Calculated properties

r²SCAN run on CrFe14Ir (Cmmm) finished: Cr-site μ_spin magnitude (incl. SOC) = 2.78 μB, Fe-site μ_spin magnitude (incl. SOC) = 2.81 μB, Ir-site μ_spin magnitude (incl. SOC) = 0.71 μB, net spin magnetic moment including spin–orbit interaction = 35.25 μB per formula unit
r²SCAN run on Y2RuPt (P4/mmm) finished: shear modulus = 46.9 GPa, Young's modulus E = 125 GPa, Poisson ratio (ν) = 0.33, ρ = 9.71 g/cm^3, bulk modulus B = 122 GPa, elastic anisotropy (universal index) = 0.04
r²SCAN run on VMnRuGa (F-43m) finished: interband imaginary permittivity ε″ at 3 eV = 21, interband imaginary permittivity ε″ at 5 eV = 11
r2SCAN+rVV10 run on Bi4(P2Se6)3 (P-1) finished: formation enthalpy = -0.25 eV atom⁻¹